Calculations on the ZnMgSr2(11-20) surface (R3m, rhombohedral) (thickness t = 9.5 Å) with r²SCAN yield a surface energy of 0.54 J m-2.
Calculations on ScRb2SbTe4 (P2/m, monoclinic) with GGA-PBEsol yield a Hill shear modulus of 17.63 GPa, an E_Hill of 44.37 GPa, a highest zone-center phonon frequency of the computed cell of 206.4 1/cm, a Poisson's ratio (Voigt–Reuss–Hill average) of 0.258, a longitudinal sound velocity vl (polycrystalline) of 3.267 km/s and an isotropic aggregate VS of 1.865 km/s.
Calculations on PtGdSi (I4_1md, tetragonal) with HISS yield a net magnetization of 2.44 μB per atom.
Calculations on a Hf atom occupying a Zr lattice site (Hf_Zr) (8-fold site) in CuZr5Sb3 (P6_3/mcm, hexagonal) (on 1 of 20 sublattice sites) with GGA-PBEsol yield a density of states within about 0.4 eV of the Fermi energy of 0.592 states/eV per atom.
Calculations on a neutral vacant Se site (Va_Se) (site 2 of 2) in Pb4Se3Te (Cmmm, orthorhombic) (32-atom simulation cell) with r²SCAN yield an average outward breathing displacement of the defect's nearest neighbours of -0.048 Å and a largest displacement magnitude among host-lattice atoms of 0.185 Å.
With HSE12s+SOC, we obtain for the Au2RhSc3(110) surface (P4/mmm, tetragonal) (thickness t = 9.3 Å) a workfunction of 3.69 eV.
With HSE06+D3(BJ), we obtain for Sb2AsTe2 (C2/m, monoclinic) (remark: doubtful: it includes the strain energy of another functional's geometry) a formation enthalpy of -0.02 eV atom⁻¹.
With evGW0@PBEsol, we obtain for a 2D form of HfS2 (hafnium(IV) sulfide) (R-3m, rhombohedral) (3 ML) a calculated minimum direct band gap of 3.334 eV.
Calculations on a Sn atom occupying a P lattice site (Sn_P) (site 1 of 2) in In6P2As3Sb (P3m1, trigonal) (on 1 of 6 sublattice sites) with r²SCAN yield a density of states within about 0.4 eV of the Fermi energy of 0.424 states/eV per atom.
With r²SCAN, we obtain for the GaCoMn(110) surface (I4mm, tetragonal) (thickness t = 4.2 Å) a density of states within about 0.2 eV of the Fermi energy of 0.381 states/eV per atom, a degree of spin polarisation around EF of 20.12 % and a largest local spin magnetic moment μ_spin of 3.735 μ_B.
Calculations on a neutral Te interstitial in TeBr4 (P-1) (30-atom cell) with HSE06+D3(BJ) yield a calculated largest energy gap near the Fermi level of 1.885 eV and a calculated energy of the lowest unoccupied state relative to the highest occupied state of 1.885 eV.
With LDA, we obtain for the Mo2Ti(110) surface (I4/mmm, tetragonal) (thickness t = 6.6 Å) a density of states within about 0.2 eV of the Fermi energy of 1.222 states/eV per atom.